We ran DFT (r2SCAN) on the 13 O atoms (those within 4 Å of the defect) at an O vacancy holding one H (charge +1; as H on metal; the missing O was bonded to 1 In, 1 Ga and 2 Zn; nearest metals Zn at 2.1 Å, Ga at 2.1 Å, In at 2.1 Å, Zn at 2.3 Å and Zn at 3.3 Å) in glassy InGaZnO4 (remark: not checked against measurements; a learned potential made the glass; without the cell's charged background, about 0.2 eV higher per unit of positive charge) and found that its average defect-induced change in the initial-state O 1s binding energy of the same atoms is 0.08 eV.
We ran DFT (r2SCAN) on the 14 O atoms (those within 4 Å of the defect) at an O vacancy (charge +2; the missing O was bonded to 1 In and 2 Ga; nearest metals Ga at 2.2 Å, In at 2.6 Å, Ga at 3.0 Å, Zn at 3.4 Å and In at 3.5 Å) in amorphous In-Ga-Zn oxide (In:Ga:Zn = 1:3:2) (remark: not checked against measurements; a learned potential made the glass; includes a lasting rearrangement of the glass; without the cell's charged background, about 0.2 eV higher per unit of positive charge) and found that its average defect-induced change in the initial-state O 1s binding energy of the same atoms is 0.05 eV.